Calculated properties

Task: estimate the LDA (VWN) result for Mg3ZnIn2 [P4/mmm].
Answer: average DOS within approximately ±0.4 eV of the Fermi level 0.391 states/eV per atom

Q: What does PBEsol give for the (11-20) facet of CaVB4 [P6/mmm] (4.5 Å thick layer)?
A: The work function φ is 3.70 eV.